First-principles data

hexagonal SnCs₂Ge₃O₉ (P6₃/m, #176) by r²SCAN -> net magnetic moment 0.0 μB per atom
AuTl (P6/mmm) by r²SCAN -> net magnetic moment 0.0 μB per atom
MnSO3·H2O (Ama2) by r2SCAN+U -> net magnetic moment 0.0 μB per atom
rhombohedral Al₃Ni₂Li₃O₈ (R3̄m, #166) by r²SCAN -> net magnetic moment 0.0 μB per atom
rhombohedral Al₃V₃Hf₂Sc (R3̄m, #166) by r²SCAN -> net magnetic moment 0.0 μB per atom
Ni2MnF6 (P42/mnm) by PBE+U -> net magnetic moment 0.0 μB per atom
orthorhombic Au₃Tm (Cmcm, #63) by GGA-PBE (remark: 4f moments left out) -> net magnetic moment 0.0 μB per atom
CsCl-type lead monoselenide by r2SCAN+rVV10 -> net magnetic moment 0.0 μB per atom